DFT results

[GGA-PBEsol] ZrHfPb₂O₆ (#160), +0.5% uniaxial strain along [11-20]: cell volume per atom = 14.3 Å³ per atom
[GGA-PBE] TiRu2Al (P4/mmm), +3% uniaxial strain along [001]: lowest Γ-point phonon frequency excluding acoustic modes (imaginary reported as negative) = 147.5 cm-1
[MACE-MPA-0+D3(BJ) (machine-learned potential)] SiSSe (P3m1): polycrystalline shear modulus in the Voigt-Reuss-Hill approximation = 21.73 GPa, isotropic Young's modulus in the Voigt–Reuss–Hill (VRH) scheme = 56.61 GPa, elastic tensor component C11 = 158.6 GPa, elastic tensor component C12 = 56.75 GPa, elastic tensor component C13 = 9.51 GPa, elastic tensor component C33 = 49.56 GPa
[GGA-PBEsol] NiRu₂ (#225): cell volume per atom = 14.1 Å³ per atom
[PET-OMAD-S (machine-learned potential)] TaLi₂AsO₆ (#148): lowest Γ-point phonon frequency excluding acoustic modes (imaginary reported as negative) = 83.77 cm-1
[GGA-PBE] PbSi₂Ge₃ (#21), -1.5% biaxial strain in the (010) plane: DOS within ~0.4 eV of E_F = 0.081 states/eV per atom, strain energy per atom = 3.794 meV atom⁻¹, mean in-plane stress σ_∥ (positive = tensile) = -1.583 GPa
[GGA-PBE] SnFe₂BaO₆ (#123): mass density = 6.495 g/cc, mean nearest-neighbour distance = 2.091 Å, a-axis lattice constant = 3.913 Å, c-axis length = 7.744 Å, mean bond length between the Ba site and its 12 nearest neighbours = 2.816 Å
[GGA-PBEsol] SnSi3CGe3 (Pm), +1% biaxial strain in the (001) plane: calculated band gap = 0.00 eV
[DFT-LDA] YSc2GaN4 (I4/mmm), -3% biaxial strain in the (100) plane, other dimensions held: calculated band gap = 0.22 eV
[GGA-PBEsol] Ba₄As₃ (#220): cell volume per atom = 34.3 Å³ per atom
[GGA-PBEsol] Pb₂GeSe₃ (#164), P-3m1 order with 33% unlike pairs: cell volume per atom = 26.0 Å³ per atom
[GGA-PBEsol] Mo₇WN₈ (#187): elastic tensor component C44 = 242.2 GPa